First-principles data

1. Si, sulfur-aluminum pair (S_Si–Al_Si), in its lowest form at each charge: HSE06 lowest eigenvalue of the elastic dipole tensor in charge state 0 (positive for lattice expansion) -0.7 eV, P2 (q = 0), elastic dipole tensor eigenvalue with P1 ≤ P2 ≤ P3 (positive for expansion) 0.7 eV, maximum eigenvalue of the elastic dipole tensor Pij for q = 0 (positive = expansive) 8.9 eV
2. corundum (Al2O3), oxygen-hafnium pair (O_i–Hf_Al), in its lowest form at each charge: DD-r2SCAN (remark: not checked against measurements) lowest eigenvalue of the elastic dipole tensor in charge state +1, with the Fermi level at the VBM (positive for lattice expansion) 19.7 eV, middle principal elastic dipole moment at charge +1, Fermi level at VBM (sign convention: positive expands the crystal) 29.9 eV, elastic dipole tensor, max. principal value (q = +1, EF at VBM, > 0 for expansion) 48.6 eV